Relaxed structures from a DFT study of these cases:
- tricarbonyl(cycloheptatriene)molybdenum adsorbed on a full inhibitor layer of acetylacetone (enol) (bound by Hacac → C5H7O2* + ½ H2; 3.4 per nm²) on bare TiN(100)
- the reaction Mo(cht)(CO)3 → Mo(cht)(CO)2* + CO* (Mo(cht)(CO)3 = tricarbonyl(cycloheptatriene)molybdenum) at a full inhibitor layer of acetylacetone (enol) (bound by Hacac → C5H7O2* + ½ H2; 3.4 per nm²) on bare TiN(100)
- the reaction Mo(cht)(CO)3 → C10H7MoO3* + H* (by C-H scission, on the surface's metal atoms; Mo(cht)(CO)3 = tricarbonyl(cycloheptatriene)molybdenum) at a full inhibitor layer of acetylacetone (enol) (bound by Hacac → C5H7O2* + ½ H2; 3.4 per nm²) on bare TiN(100)
- the reaction [C5H7O2]* + Mo(cht)(CO)3 → [C5H7O2]Mo(cht)(CO)2* + CO (Mo(cht)(CO)3 = tricarbonyl(cycloheptatriene)molybdenum) at a full inhibitor layer of acetylacetone (enol) (bound by Hacac → C5H7O2* + ½ H2; 3.4 per nm²) on bare TiN(100)
- tricarbonyl(cycloheptatriene)molybdenum adsorbed on a full inhibitor layer of acetylacetone (enol) (bound by Hacac → C5H7O2* + ½ H2; 3.4 per nm²), less one molecule per cell, on bare TiN(100)
- the reaction Mo(cht)(CO)3 → Mo(cht)(CO)2* + CO* (and then CO leaves to the gas; Mo(cht)(CO)3 = tricarbonyl(cycloheptatriene)molybdenum) at a full inhibitor layer of acetylacetone (enol) (bound by Hacac → C5H7O2* + ½ H2; 3.4 per nm²), less one molecule per cell, on bare TiN(100)
- the reaction [C5H7O2]* + Mo(cht)(CO)3 → [C5H7O2]Mo(cht)(CO)2* + CO (Mo(cht)(CO)3 = tricarbonyl(cycloheptatriene)molybdenum) at a full inhibitor layer of acetylacetone (enol) (bound by Hacac → C5H7O2* + ½ H2; 3.4 per nm²), less one molecule per cell, on bare TiN(100)
- the reaction Mo(cht)(CO)3 → C10H7MoO3* + H* (by C-H scission, on the surface's metal atoms; Mo(cht)(CO)3 = tricarbonyl(cycloheptatriene)molybdenum) at a full inhibitor layer of acetylacetone (enol) (bound by Hacac → C5H7O2* + ½ H2; 3.4 per nm²), less one molecule per cell, on bare TiN(100)

They can include metastable forms and reference structures, such as a clean host or a free molecule. Learned potentials proposed many of the starting structures, and made any amorphous part.

A slab (C35H43MoN80O13Ti80), relaxed in r2SCAN+rVV10 with the first 80 atoms held:
252
Lattice="13.3585 0 0 0 13.3585 0 0 0 30" pbc="T T F"
N 0 0 6
N 6.679 0 6
Ti 4.676 0.668 6
Ti 11.355 0.668 6
N 2.672 1.336 6
N 9.351 1.336 6
Ti 0.668 2.004 6
Ti 7.347 2.004 6
N 5.343 2.672 6
N 12.023 2.672 6
Ti 3.34 3.34 6
Ti 10.019 3.34 6
N 1.336 4.008 6
N 8.015 4.008 6
Ti 6.011 4.676 6
Ti 12.691 4.676 6
N 4.008 5.343 6
N 10.687 5.343 6
Ti 2.004 6.011 6
Ti 8.683 6.011 6
N 0 6.679 6
N 6.679 6.679 6
Ti 4.676 7.347 6
Ti 11.355 7.347 6
N 2.672 8.015 6
N 9.351 8.015 6
Ti 0.668 8.683 6
Ti 7.347 8.683 6
N 5.343 9.351 6
N 12.023 9.351 6
Ti 3.34 10.019 6
Ti 10.019 10.019 6
N 1.336 10.687 6
N 8.015 10.687 6
Ti 6.011 11.355 6
Ti 12.691 11.355 6
N 4.008 12.023 6
N 10.687 12.023 6
Ti 2.004 12.691 6
Ti 8.683 12.691 6
Ti 0 0 8.112
Ti 6.679 0 8.112
N 4.676 0.668 8.112
N 11.355 0.668 8.112
Ti 2.672 1.336 8.112
Ti 9.351 1.336 8.112
N 0.668 2.004 8.112
N 7.347 2.004 8.112
Ti 5.343 2.672 8.112
Ti 12.023 2.672 8.112
N 3.34 3.34 8.112
N 10.019 3.34 8.112
Ti 1.336 4.008 8.112
Ti 8.015 4.008 8.112
N 6.011 4.676 8.112
N 12.691 4.676 8.112
Ti 4.008 5.343 8.112
Ti 10.687 5.343 8.112
N 2.004 6.011 8.112
N 8.683 6.011 8.112
Ti 0 6.679 8.112
Ti 6.679 6.679 8.112
N 4.676 7.347 8.112
N 11.355 7.347 8.112
Ti 2.672 8.015 8.112
Ti 9.351 8.015 8.112
N 0.668 8.683 8.112
N 7.347 8.683 8.112
Ti 5.343 9.351 8.112
Ti 12.023 9.351 8.112
N 3.34 10.019 8.112
N 10.019 10.019 8.112
Ti 1.336 10.687 8.112
Ti 8.015 10.687 8.112
N 6.011 11.355 8.112
N 12.691 11.355 8.112
Ti 4.008 12.023 8.112
Ti 10.687 12.023 8.112
N 2.004 12.691 8.112
N 8.683 12.691 8.112
N 0.001 0.003 10.237
Ti 4.648 0.661 10.215
Ti 11.321 0.653 10.213
Ti 0.697 2.013 10.227
Ti 7.377 2.011 10.23
N 5.347 2.675 10.237
N 12.025 2.671 10.234
Ti 3.31 3.34 10.22
Ti 9.991 3.33 10.221
Ti 6.046 4.694 10.232
Ti 12.727 4.687 10.222
N 4.01 5.348 10.246
N 10.691 5.339 10.238
Ti 1.985 6.023 10.24
Ti 8.668 6.006 10.22
Ti 11.365 7.348 10.226
N 9.353 8.013 10.241
Ti 7.338 8.648 10.236
Ti 0.695 8.668 10.234
N 12.028 9.35 10.234
Ti 3.33 10.02 10.248
Ti 10.015 10.029 10.204
N 8.003 10.684 10.236
Ti 5.976 11.342 10.241
Ti 12.687 11.352 10.22
Ti 2.037 12.681 10.222
Ti 8.707 12.7 10.209
N 6.676 13.357 10.246
N 2.673 1.335 10.254
N 9.352 1.335 10.253
N 1.337 4.014 10.267
N 8.016 4.006 10.268
N 6.669 6.678 10.262
N 13.356 6.684 10.264
Ti 4.662 7.374 10.255
N 2.674 8.018 10.286
N 5.339 9.35 10.258
N 1.333 10.688 10.256
N 4.01 12.017 10.266
N 10.69 12.018 10.25
Ti 5.358 2.675 12.209
Ti 12.028 2.671 12.205
Ti 10.691 5.35 12.211
Ti 4.005 5.357 12.219
Ti 12.019 9.355 12.216
Ti 8.012 10.685 12.212
Ti 6.683 13.351 12.227
Ti 13.355 13.353 12.212
N 4.701 0.676 12.306
N 11.384 0.664 12.305
N 10.043 3.341 12.322
N 3.356 3.354 12.317
N 5.995 4.657 12.343
N 12.669 4.664 12.328
N 2.016 6.016 12.331
N 8.711 6.009 12.309
N 11.341 7.353 12.333
Ti 9.357 8.016 12.29
N 0.643 8.697 12.317
N 7.358 8.693 12.336
Ti 5.346 9.344 12.329
N 3.339 10.022 12.318
N 10.01 10.011 12.293
N 12.677 11.362 12.313
N 1.989 12.711 12.289
N 8.66 12.674 12.306
Ti 2.66 1.347 12.382
Ti 9.348 1.324 12.383
N 0.651 1.992 12.356
N 7.333 1.985 12.359
Ti 1.334 4.013 12.418
Ti 8.038 4.002 12.422
Ti 6.695 6.668 12.395
Ti 13.354 6.672 12.413
N 4.669 7.338 12.361
Ti 1.323 10.702 12.393
N 6.032 11.363 12.36
Ti 4.006 12.039 12.41
Ti 10.671 12.013 12.393
Ti 2.638 8.04 12.482
O 9.63 1.111 14.34
O 2.899 1.281 14.337
O 1.297 10.831 14.311
O 8.13 3.94 14.433
O 1.256 4.053 14.421
O 6.774 6.468 14.378
O 13.251 6.614 14.394
O 10.628 11.831 14.378
O 4.013 11.995 14.444
O 2.468 8.153 14.484
O 9.37 8.192 14.501
O 5.579 9.339 14.553
H 11.936 2.814 14.829
H 5.11 3.219 14.777
H 4.238 6.475 14.961
C 3.862 1.511 15.148
H 3.428 3.613 15.147
C 10.54 1.259 15.209
H 10.302 3.393 15.163
C 11.043 2.649 15.45
C 4.246 2.94 15.399
C 6.244 5.954 15.404
C 8.777 8.689 15.389
C 6.345 9.319 15.446
C 12.861 6.196 15.524
C 11.031 12.209 15.521
C 7.618 3.893 15.594
C 0.675 3.975 15.55
C 1.434 10.786 15.568
C 4.337 12.479 15.562
H 0.818 1.851 15.723
C 2.114 8.37 15.685
C 4.52 0.498 15.823
H 7.691 1.764 15.774
C 4.907 6.458 15.828
H 10.999 7.169 15.849
C 11.105 0.191 15.919
H 12.254 10.518 15.947
O 7.959 12.357 15.953
H 0.26 12.514 15.992
H 1.978 12.798 15.987
C 6.784 4.879 16.123
C 13.195 4.958 16.085
H 2.237 6.272 16.152
H 4.955 7.493 16.166
C 1.729 9.604 16.242
C 7.919 11.24 16.247
C 11.988 7.129 16.313
H 12.402 8.139 16.271
C 1.215 12.08 16.296
C 7.828 2.643 16.406
C 0.929 2.731 16.36
H 4.578 3.086 16.427
H 4.266 10.528 16.443
C 11.468 11.103 16.433
H 11.377 2.797 16.476
H 4.476 5.836 16.609
H 10.615 10.433 16.575
H 5.119 0.762 16.688
H 1.962 2.722 16.717
C 2.141 7.223 16.667
C 4.522 11.546 16.72
H 11.667 0.422 16.817
H 8.851 2.597 16.785
Mo 7.7 9.364 16.819
H 6.302 4.639 17.062
H 12.793 4.759 17.07
H 5.559 11.584 17.055
H 0.268 2.661 17.222
H 7.151 2.603 17.259
H 1.228 7.216 17.263
H 1.647 9.625 17.324
H 11.882 6.811 17.351
H 2.971 7.344 17.366
H 11.823 11.46 17.399
H 1.237 11.964 17.38
H 3.898 11.868 17.557
H 8.587 6.575 17.899
H 6.265 6.872 18.065
H 10.261 8.238 18.086
C 8.263 7.544 18.263
C 6.865 7.726 18.348
H 5.094 8.898 18.394
C 9.281 8.524 18.451
C 6.154 8.929 18.633
H 10.019 10.455 18.838
C 9.143 9.823 18.903
C 6.658 10.141 19.063
H 5.962 10.968 19.11
C 7.993 10.34 19.725
H 8.141 11.407 19.892
H 7.999 9.865 20.717

A slab (C35H43MoN80O13Ti80), relaxed in r2SCAN+rVV10 with the first 80 atoms held:
252
Lattice="13.3585 0 0 0 13.3585 0 0 0 30" pbc="T T F"
N 0 0 6
N 6.679 0 6
Ti 4.676 0.668 6
Ti 11.355 0.668 6
N 2.672 1.336 6
N 9.351 1.336 6
Ti 0.668 2.004 6
Ti 7.347 2.004 6
N 5.343 2.672 6
N 12.023 2.672 6
Ti 3.34 3.34 6
Ti 10.019 3.34 6
N 1.336 4.008 6
N 8.015 4.008 6
Ti 6.011 4.676 6
Ti 12.691 4.676 6
N 4.008 5.343 6
N 10.687 5.343 6
Ti 2.004 6.011 6
Ti 8.683 6.011 6
N 0 6.679 6
N 6.679 6.679 6
Ti 4.676 7.347 6
Ti 11.355 7.347 6
N 2.672 8.015 6
N 9.351 8.015 6
Ti 0.668 8.683 6
Ti 7.347 8.683 6
N 5.343 9.351 6
N 12.023 9.351 6
Ti 3.34 10.019 6
Ti 10.019 10.019 6
N 1.336 10.687 6
N 8.015 10.687 6
Ti 6.011 11.355 6
Ti 12.691 11.355 6
N 4.008 12.023 6
N 10.687 12.023 6
Ti 2.004 12.691 6
Ti 8.683 12.691 6
Ti 0 0 8.112
Ti 6.679 0 8.112
N 4.676 0.668 8.112
N 11.355 0.668 8.112
Ti 2.672 1.336 8.112
Ti 9.351 1.336 8.112
N 0.668 2.004 8.112
N 7.347 2.004 8.112
Ti 5.343 2.672 8.112
Ti 12.023 2.672 8.112
N 3.34 3.34 8.112
N 10.019 3.34 8.112
Ti 1.336 4.008 8.112
Ti 8.015 4.008 8.112
N 6.011 4.676 8.112
N 12.691 4.676 8.112
Ti 4.008 5.343 8.112
Ti 10.687 5.343 8.112
N 2.004 6.011 8.112
N 8.683 6.011 8.112
Ti 0 6.679 8.112
Ti 6.679 6.679 8.112
N 4.676 7.347 8.112
N 11.355 7.347 8.112
Ti 2.672 8.015 8.112
Ti 9.351 8.015 8.112
N 0.668 8.683 8.112
N 7.347 8.683 8.112
Ti 5.343 9.351 8.112
Ti 12.023 9.351 8.112
N 3.34 10.019 8.112
N 10.019 10.019 8.112
Ti 1.336 10.687 8.112
Ti 8.015 10.687 8.112
N 6.011 11.355 8.112
N 12.691 11.355 8.112
Ti 4.008 12.023 8.112
Ti 10.687 12.023 8.112
N 2.004 12.691 8.112
N 8.683 12.691 8.112
N 6.67 0.001 10.238
N 13.354 0.001 10.249
Ti 4.649 0.656 10.219
Ti 11.314 0.652 10.215
Ti 0.698 2.002 10.226
Ti 7.38 1.996 10.216
N 5.344 2.676 10.237
N 12.021 2.669 10.24
Ti 3.304 3.339 10.218
Ti 9.982 3.328 10.224
Ti 6.052 4.691 10.216
Ti 12.725 4.685 10.217
N 4.012 5.348 10.241
N 10.688 5.337 10.249
Ti 1.983 6.026 10.224
Ti 8.667 6.027 10.245
Ti 11.355 7.349 10.245
Ti 4.681 7.374 10.24
N 9.356 8.013 10.213
Ti 0.694 8.672 10.231
Ti 7.36 8.66 10.235
N 12.025 9.35 10.246
Ti 3.327 10.031 10.245
Ti 9.999 10.021 10.227
N 8.007 10.688 10.245
Ti 5.997 11.35 10.235
Ti 12.699 11.348 10.231
Ti 2.025 12.679 10.235
Ti 8.689 12.703 10.213
N 2.672 1.333 10.262
N 9.353 1.335 10.271
N 1.334 4.011 10.257
N 8.015 4.007 10.258
N 6.674 6.682 10.268
N 13.354 6.685 10.263
N 2.681 8.019 10.268
N 5.345 9.356 10.26
N 1.333 10.686 10.273
N 4.009 12.02 10.269
N 10.688 12.014 10.258
Ti 5.338 2.682 12.198
Ti 12.018 2.665 12.207
Ti 10.694 5.344 12.227
Ti 4.009 5.355 12.214
Ti 12.022 9.35 12.232
Ti 13.354 13.35 12.23
Ti 6.651 0.018 12.292
N 4.687 0.691 12.297
N 11.377 0.662 12.332
N 0.647 1.994 12.339
N 7.333 1.998 12.313
N 10.038 3.34 12.34
N 3.358 3.363 12.329
N 5.986 4.668 12.316
N 12.665 4.663 12.315
N 2.023 6.008 12.302
N 8.697 5.983 12.313
N 4.682 7.344 12.342
N 11.364 7.341 12.344
Ti 9.357 8.017 12.328
N 0.656 8.685 12.306
N 7.351 8.682 12.273
Ti 5.373 9.354 12.344
N 3.354 10.022 12.315
N 10.018 10.009 12.295
Ti 8.018 10.697 12.309
N 6.015 11.369 12.29
N 1.983 12.7 12.314
N 8.666 12.699 12.255
Ti 2.673 1.348 12.412
Ti 1.342 4.011 12.392
Ti 8.025 4.003 12.412
Ti 0.001 6.678 12.414
Ti 6.683 6.667 12.438
Ti 2.682 8.021 12.433
Ti 1.334 10.68 12.445
N 12.674 11.358 12.359
Ti 3.996 12.03 12.434
Ti 10.678 11.997 12.397
Ti 9.353 1.308 12.53
O 10.23 11.708 14.341
O 9.544 1.182 14.372
O 2.872 1.362 14.361
O 7.834 4.041 14.366
O 1.159 4.097 14.356
O 6.676 6.664 14.408
O 13.295 6.674 14.414
O 2.641 8.044 14.365
O 1.363 10.635 14.397
O 3.987 12.089 14.404
O 6.648 13.332 14.434
C 9.318 7.768 14.476
O 5.982 9.594 14.453
C 7.027 10.112 14.765
C 7.392 12.493 14.866
H 12.697 1.975 15.234
H 3.969 3.536 15.343
C 0.335 3.867 15.301
C 7.156 3.929 15.436
H 12.354 10.736 15.436
Mo 8.531 11.161 15.408
C 10.299 1.168 15.468
C 3.504 1.458 15.466
H 1.065 1.866 15.483
H 6.073 2.107 15.528
H 10.781 3.27 15.455
C 12.875 6.221 15.522
C 6.471 6.327 15.617
O 9.314 7.46 15.576
C 2.365 8.095 15.603
C 1.456 10.44 15.649
C 10.638 12.013 15.629
C 4.169 12.414 15.614
H 7.786 1.901 15.709
C 0.187 2.444 15.75
C 12.955 4.877 15.925
C 10.843 0.03 15.998
C 6.962 2.551 15.987
H 11.979 8.11 15.957
C 4.054 0.363 16.122
C 10.414 2.502 16.145
C 3.593 2.825 16.085
C 6.586 5.019 16.103
H 1.926 6.086 16.146
H 3.636 6.45 16.084
C 11.519 10.902 16.128
H 0.473 12.302 16.06
H 5.298 8.04 16.155
C 1.835 9.223 16.241
H 10.958 9.96 16.168
H 2.604 3.184 16.37
C 2.669 6.852 16.39
H 3.955 10.431 16.353
H 5.586 11.044 16.362
H 9.438 2.849 16.489
C 12.295 7.215 16.487
C 1.173 11.619 16.54
C 6.096 7.424 16.569
C 4.552 11.319 16.558
H 6.963 8.08 16.674
H 2.096 12.177 16.713
H 13.335 2.37 16.817
H 12.422 4.611 16.829
H 11.392 0.17 16.925
H 11.078 2.454 17.007
H 4.244 2.836 16.956
H 11.461 6.794 17.048
H 4.419 0.523 17.129
H 6.805 2.556 17.066
H 6.213 4.838 17.103
H 11.896 11.084 17.131
H 13.069 7.511 17.202
H 1.767 9.179 17.321
H 6.754 12.326 17.34
H 6.915 10.018 17.437
H 8.864 0.431 17.478
H 2.662 7.023 17.466
H 5.82 7.039 17.549
H 0.786 11.309 17.51
C 7.761 11.955 17.491
C 7.846 10.556 17.57
H 4.446 11.615 17.602
H 8.782 8.673 17.961
C 8.899 9.74 18.131
C 8.588 13.004 18.193
H 7.905 0.156 18.893
C 9.964 10.121 18.875
C 9.802 12.642 18.981
H 10.623 9.328 19.215
C 10.351 11.45 19.276
H 10.288 0.153 19.42
H 11.234 11.486 19.91

A slab (C35H43MoN80O13Ti80), relaxed in r2SCAN+rVV10 with the first 80 atoms held:
252
Lattice="13.3585 0 0 0 13.3585 0 0 0 30" pbc="T T F"
N 0 0 6
N 6.679 0 6
Ti 4.676 0.668 6
Ti 11.355 0.668 6
N 2.672 1.336 6
N 9.351 1.336 6
Ti 0.668 2.004 6
Ti 7.347 2.004 6
N 5.343 2.672 6
N 12.023 2.672 6
Ti 3.34 3.34 6
Ti 10.019 3.34 6
N 1.336 4.008 6
N 8.015 4.008 6
Ti 6.011 4.676 6
Ti 12.691 4.676 6
N 4.008 5.343 6
N 10.687 5.343 6
Ti 2.004 6.011 6
Ti 8.683 6.011 6
N 0 6.679 6
N 6.679 6.679 6
Ti 4.676 7.347 6
Ti 11.355 7.347 6
N 2.672 8.015 6
N 9.351 8.015 6
Ti 0.668 8.683 6
Ti 7.347 8.683 6
N 5.343 9.351 6
N 12.023 9.351 6
Ti 3.34 10.019 6
Ti 10.019 10.019 6
N 1.336 10.687 6
N 8.015 10.687 6
Ti 6.011 11.355 6
Ti 12.691 11.355 6
N 4.008 12.023 6
N 10.687 12.023 6
Ti 2.004 12.691 6
Ti 8.683 12.691 6
Ti 0 0 8.112
Ti 6.679 0 8.112
N 4.676 0.668 8.112
N 11.355 0.668 8.112
Ti 2.672 1.336 8.112
Ti 9.351 1.336 8.112
N 0.668 2.004 8.112
N 7.347 2.004 8.112
Ti 5.343 2.672 8.112
Ti 12.023 2.672 8.112
N 3.34 3.34 8.112
N 10.019 3.34 8.112
Ti 1.336 4.008 8.112
Ti 8.015 4.008 8.112
N 6.011 4.676 8.112
N 12.691 4.676 8.112
Ti 4.008 5.343 8.112
Ti 10.687 5.343 8.112
N 2.004 6.011 8.112
N 8.683 6.011 8.112
Ti 0 6.679 8.112
Ti 6.679 6.679 8.112
N 4.676 7.347 8.112
N 11.355 7.347 8.112
Ti 2.672 8.015 8.112
Ti 9.351 8.015 8.112
N 0.668 8.683 8.112
N 7.347 8.683 8.112
Ti 5.343 9.351 8.112
Ti 12.023 9.351 8.112
N 3.34 10.019 8.112
N 10.019 10.019 8.112
Ti 1.336 10.687 8.112
Ti 8.015 10.687 8.112
N 6.011 11.355 8.112
N 12.691 11.355 8.112
Ti 4.008 12.023 8.112
Ti 10.687 12.023 8.112
N 2.004 12.691 8.112
N 8.683 12.691 8.112
N 0 0 10.245
Ti 4.653 0.652 10.239
Ti 11.324 0.655 10.231
Ti 0.699 2 10.229
Ti 7.367 1.989 10.237
N 5.341 2.67 10.241
N 12.021 2.672 10.237
Ti 3.307 3.328 10.233
Ti 9.982 3.337 10.224
Ti 6.05 4.684 10.213
Ti 12.725 4.686 10.212
N 4.01 5.336 10.236
N 10.69 5.343 10.244
Ti 1.98 6.018 10.213
Ti 8.669 6.032 10.234
Ti 4.673 7.348 10.212
Ti 11.355 7.356 10.241
N 2.678 8.016 10.25
N 9.363 8.018 10.207
Ti 0.69 8.678 10.229
Ti 7.375 8.655 10.208
N 5.34 9.354 10.23
Ti 3.306 10.041 10.227
N 8.009 10.686 10.243
Ti 12.709 11.347 10.247
Ti 6.004 11.371 10.234
Ti 2.025 12.681 10.244
Ti 8.691 12.701 10.238
N 6.676 0.001 10.258
N 2.675 1.329 10.275
N 9.351 1.337 10.263
N 1.335 4.008 10.256
N 8.013 4.008 10.256
N 6.675 6.68 10.251
N 13.354 6.688 10.255
N 12.027 9.355 10.252
Ti 10.009 10.026 10.25
N 1.332 10.687 10.284
N 4.011 12.02 10.268
N 10.69 12.018 10.262
Ti 5.34 2.665 12.214
Ti 12.023 2.672 12.206
Ti 4.012 5.345 12.209
Ti 10.694 5.338 12.223
N 7.329 8.68 12.25
Ti 5.339 9.346 12.206
Ti 12.029 9.363 12.242
Ti 0 13.342 12.226
N 4.691 0.679 12.338
N 11.373 0.684 12.349
N 0.651 1.999 12.342
N 7.328 2.008 12.332
N 10.04 3.368 12.334
N 5.98 4.678 12.306
N 12.666 4.675 12.31
N 2.02 5.999 12.276
N 8.696 5.997 12.299
N 4.683 7.34 12.297
N 11.372 7.345 12.334
Ti 9.374 8.005 12.315
N 0.669 8.69 12.302
N 3.359 10.005 12.313
Ti 8.003 10.655 12.273
N 6.015 11.334 12.325
N 1.988 12.685 12.332
N 8.67 12.68 12.324
Ti 6.684 13.337 12.31
Ti 2.666 1.34 12.437
Ti 9.351 1.366 12.389
N 3.354 3.354 12.366
Ti 1.34 4.016 12.384
Ti 8.005 4.035 12.397
Ti 0.002 6.685 12.39
Ti 6.68 6.696 12.398
Ti 2.688 8.002 12.383
N 10.024 10.023 12.373
N 12.69 11.355 12.378
Ti 4.004 12.027 12.425
Ti 10.667 12.024 12.361
Ti 1.362 10.657 12.489
O 2.735 7.868 14.301
O 2.741 1.29 14.432
O 9.366 1.654 14.412
O 1.071 4.235 14.37
O 7.714 4.276 14.357
O 13.307 6.847 14.401
O 6.66 6.902 14.375
O 4.053 12.061 14.399
C 9.337 7.749 14.458
O 7.677 10.125 14.479
O 1.506 10.52 14.513
O 10.532 12.295 14.463
O 6.913 13.217 14.611
H 13.267 13.04 14.824
H 12.244 2.328 14.885
H 5.542 2.515 14.96
H 0.577 1.943 15.212
C 0.128 4.033 15.2
C 6.86 4.153 15.291
C 8.282 10.731 15.295
C 7.799 12.881 15.317
H 7.169 2.046 15.386
H 12.79 11.462 15.421
C 11.23 12.915 15.37
C 13.12 2.608 15.487
C 12.829 6.417 15.49
C 3.311 1.341 15.572
C 9.844 1.662 15.573
C 6.394 2.769 15.608
C 6.371 6.568 15.565
O 9.314 7.525 15.578
C 2.542 7.86 15.551
C 4.356 12.415 15.575
C 12.635 12.527 15.571
H 3.277 3.472 15.71
C 1.801 10.253 15.721
C 12.785 5.057 15.846
H 2.071 5.821 15.844
H 9.597 3.765 15.85
H 11.884 8.29 15.904
H 5.9 10.985 15.864
C 6.347 5.24 16.01
H 3.774 6.183 16.016
H 5.206 8.296 16.03
C 4.062 0.309 16.138
C 10.67 0.633 16.1
C 2.772 6.555 16.249
C 2.175 9.006 16.251
Mo 9.226 12.027 16.281
H 1.717 12.33 16.292
C 3.115 2.61 16.36
C 5.047 11.379 16.413
H 12.823 2.466 16.527
C 9.605 2.858 16.455
C 12.316 7.451 16.453
C 6 7.696 16.484
H 12.984 12.857 16.544
H 6.036 2.668 16.632
H 6.868 8.352 16.596
H 4.37 10.535 16.573
H 2.082 2.678 16.71
H 12.17 4.783 16.695
C 1.705 11.35 16.757
H 8.628 2.785 16.94
H 11.188 0.874 17.02
H 5.856 5.033 16.954
H 13.168 7.839 17.021
H 4.434 0.48 17.14
H 3.773 2.662 17.226
H 10.36 2.928 17.238
H 11.586 7.044 17.15
H 2.65 6.627 17.329
H 2.215 8.948 17.333
H 0.785 11.232 17.336
H 5.374 11.768 17.377
H 5.683 7.349 17.467
H 11.668 10.347 17.489
H 2.531 11.282 17.465
H 9.512 9.4 17.565
C 9.612 10.424 17.91
C 10.89 10.991 17.888
H 7.482 10.567 18.087
C 8.404 11.128 18.183
C 8.345 12.538 18.316
H 7.331 12.93 18.308
C 11.375 12.088 18.711
H 9.135 1.081 18.895
H 12.452 12.082 18.863
C 9.241 0.029 19.195
C 10.697 13.083 19.302
H 11.265 0.428 19.905
H 8.812 13.354 20.209
